Calculated properties

## HfO2 (polar orthorhombic, No. 29) doped with Sc on 12.5% of cation sites and F on 6.25% of anion sites, zero pressure, one Hf28Sc4O60F4 SQS
HSE06 hybrid DFT results
remark: not checked against measurements
average ion-clamped dielectric constant ε_∞: 4.28

## monoclinic (P21/c) Hf0.5Zr0.5O2 with La on 6.25% of the cation sites, Ga on 6.25% of the cation sites and compensating vacancies on 3.12% of the O sites, stress-free, one quasi-random Hf14Zr14La2Ga2O62 cell
DFT (PBEsol) results
remark: not checked against measurements
average ion-clamped dielectric constant ε_∞: 5.04

## tetragonal (P42/nmc) phase of ZrO2 doped with La on 6.25% of cation sites, with 1.56% of the O sites vacant for charge compensation, Zr30La2O63 SQS supercell, one configuration, matched to the polar phase's (001) plane at -3% biaxial strain, own lowest-energy orientation
DFT-LDA results
remark: not checked against measurements
average ion-clamped dielectric constant ε_∞: 5.53

## tetragonal (P42/nmc) Hf0.5Zr0.5O2 with Y on 6.25% of the cation sites and Ta on 6.25% of the cation sites, stress-free, one quasi-random Hf14Zr14Y2Ta2O64 cell
r2SCAN meta-GGA results
remark: not checked against measurements
average ion-clamped dielectric constant ε_∞: 4.88

## HfO2:Sr (Pca2₁, Sr on 6.25% of cation sites, 3.12% of O sites vacant for charge balance), dopants filling adjacent (010) cation planes in turn, fully relaxed Hf30Sr2O62 supercell
r2SCAN+rVV10 results
remark: not checked against measurements
average ion-clamped dielectric constant ε_∞: 4.62

## orthorhombic Pca2_1 ZrO2 with Gd and Ga on 3.12% and 3.12% of the cation sites and compensating V_O on 1.56% of the O sites, zero pressure, one Zr30GdGaO63 SQS
DFT (PBEsol) results
remark: not checked against measurements
average ion-clamped dielectric constant ε_∞: 5.44

## tetragonal (P42/nmc) Hf0.5Zr0.5O2 with La on 6.25% of the cation sites, compensating vacancies on 1.56% of the O sites and uncompensated vacancies on 1.56% of the O sites, stress-free, one quasi-random Hf15Zr15La2O62 cell
DFT-LDA results
remark: not checked against measurements; the tetragonal cell is distorted, and is tetragonal only on average; the cell is held, and may deform if free
average ion-clamped dielectric constant ε_∞: 5.60

## tetragonal (P42/nmc) Hf0.5Zr0.5O2 with In on 12.5% of the cation sites and Ta on 12.5% of the cation sites, stress-free, one quasi-random Hf12Zr12In4Ta4O64 cell
r2SCAN meta-GGA results
remark: not checked against measurements; the tetragonal cell is distorted, and is tetragonal only on average
average ion-clamped dielectric constant ε_∞: 4.84

## gadolinium and tantalum co-doped Hf0.5Zr0.5O2, monoclinic P21/c polymorph, 6.25% and 6.25% of cation sites respectively, zero pressure, one Hf14Zr14Gd2Ta2O64 SQS
HSE06 hybrid DFT results
remark: not checked against measurements
average ion-clamped dielectric constant ε_∞: 4.41

## tetragonal polymorph of HfO2 (P42/nmc) with 50% of its cations replaced by Zr so that one cation plane normal to the polar phase's a axis is filled before the adjacent one is started, fully relaxed Hf16Zr16O64 supercell
r2SCAN+rVV10 results
remark: not checked against measurements
average ion-clamped dielectric constant ε_∞: 4.94

## tetragonal (P42/nmc) phase of Hf0.5Zr0.5O2 doped with Zn on 3.12% of cation sites, with 1.56% of the O sites vacant for charge compensation, Zr16Hf15ZnO63 SQS supercell, one configuration, matched to the polar phase's (111) plane at -2% biaxial strain, own lowest-energy orientation
DFT-LDA results
remark: not checked against measurements; the tetragonal cell is distorted, and is tetragonal only on average
average ion-clamped dielectric constant ε_∞: 5.28

## tetragonal Hf0.25Zr0.75O2 (P42/nmc) whose O sites are 3.12% vacant, uncompensated, zero pressure, one Zr24Hf8O62 SQS
DFT (PBEsol) results
remark: not checked against measurements
average ion-clamped dielectric constant ε_∞: 6.03

## Ga,Ta-codoped polar orthorhombic Hf0.5Zr0.5O2 (Pca2₁) with 6.25% Ga and 6.25% Ta on the cation sites, zero pressure, one Hf14Zr14Ga2Ta2O64 SQS
DFT-LDA results
remark: not checked against measurements
average ion-clamped dielectric constant ε_∞: 5.36

## tetragonal (P42/nmc) phase of ZrO2 doped with Lu on 6.25% of cation sites, with 1.56% of the O sites vacant for charge compensation, Zr30Lu2O63 SQS supercell, one configuration, matched to the polar phase's (111) plane at 0% biaxial strain, own lowest-energy orientation
DFT-LDA results
remark: not checked against measurements
average ion-clamped dielectric constant ε_∞: 5.51

## (Gd,Ce):ZrO2, tetragonal P42/nmc, 6.25% Gd plus 3.12% Ce cation-site substitution with compensating vacancies on 1.56% of O sites, zero pressure, one Zr29Gd2CeO63 SQS
HSE06 hybrid DFT results
remark: not checked against measurements
average ion-clamped dielectric constant ε_∞: 4.71

## polar orthorhombic (Pca21) ZrO2 with Ga on 12.5% of the cation sites and F on 6.25% of the anion sites, stress-free, one quasi-random Zr28Ga4O60F4 cell
r2SCAN meta-GGA results
remark: not checked against measurements
average ion-clamped dielectric constant ε_∞: 4.77